{"compound": "Al1 Cu2(001) surface", "space_group": "Cmcm", "system": "4.2 Å film", "method": "mBEEF", "remark": "doubtful: it includes the strain energy of another functional's geometry", "surface formation energy [J/m^2]": 1.26}
{"compound": "L12 Ni₃Ge(311) surface", "system": "6.4 Å film", "method": "WC", "remark": "doubtful: it includes the strain energy of another functional's geometry", "surface formation energy [J/m^2]": 2.59}
{"compound": "Nb1 Rh1 Ta1 Ti1(110) surface", "space_group": "F4̄3m", "system": "8.9 Å film", "method": "GAM", "remark": "doubtful: it includes the strain energy of another functional's geometry", "surface formation energy [J/m^2]": 2.59}
{"compound": "ThCr2Si2-type RbCo₂Se₂(100) surface", "system": "7.6 Å film", "method": "GGA-PBEsol", "surface formation energy [J/m^2]": 0.59}
{"compound": "Al3 Co1 Sn2 Y3(101̄0) surface", "space_group": "P6̄2m", "system": "6.2 Å film", "method": "LDA", "remark": "doubtful: it includes the strain energy of another functional's geometry", "surface formation energy [J/m^2]": 1.31}
{"compound": "Ca1 P1 Zn1(001) surface", "space_group": "C2/m", "system": "12.5 Å film", "method": "r²SCAN", "surface formation energy [J/m^2]": 0.56}
{"compound": "Ga5 Ir1 Sc3(101̄0) surface", "space_group": "P6̄2m", "system": "11.4 Å film", "method": "PET-MAD-S 1.6 (machine-learned potential)", "surface formation energy [J/m^2]": 1.62}
{"compound": "MnP-type WP", "space_group": "Pnma", "system": "(010) surface, 6.5 Å film", "method": "r2SCAN+SOC", "remark": "doubtful: it includes the strain energy of another functional's geometry", "surface formation energy [J/m^2]": 2.11}
{"compound": "Al2 Ga1 V5(100) surface", "space_group": "I4/mmm", "system": "5.5 Å film", "method": "PET-OMat-S (machine-learned potential)", "surface formation energy [J/m^2]": 1.93}
{"compound": "Bi1 Ga1 Pt2 Zr2(110) surface", "space_group": "I4̄2d", "system": "8.9 Å film", "method": "r2SCAN+rVV10", "surface formation energy [J/m^2]": 1.90}
{"compound": "In3 N1 Sb2(100) surface", "space_group": "I4̄m2", "system": "4.2 Å film", "method": "r²SCAN", "surface formation energy [J/m^2]": 0.34}
{"compound": "Rb1 S4 Tl1 Y2(112̄0) surface", "space_group": "P6̄m2", "system": "4.0 Å film", "method": "HSE", "surface formation energy [J/m^2]": 0.45}
{"compound": "Ir1 Lu1 Sn1(101̄0) surface", "space_group": "P6̄2m", "system": "6.4 Å film", "method": "HSE12", "remark": "doubtful: it includes the strain energy of another functional's geometry", "surface formation energy [J/m^2]": 1.62}
{"compound": "HgZn3STe3", "space_group": "P3m1", "system": "(11-20) surface, 4.2 Å film", "method": "HSE12s", "remark": "doubtful: it includes the strain energy of another functional's geometry", "surface formation energy [J/m^2]": 0.10}
{"compound": "TaNb4Ge3", "space_group": "I4/mcm", "system": "(101) surface, 9.1 Å film", "method": "rev-vdW-DF2", "remark": "doubtful: it includes the strain energy of another functional's geometry", "surface formation energy [J/m^2]": 2.09}
{"compound": "Co2 P2 Zr1(100) surface", "space_group": "I4/mmm", "system": "3.7 Å film", "method": "HSE", "remark": "doubtful: it includes the strain energy of another functional's geometry", "surface formation energy [J/m^2]": 1.83}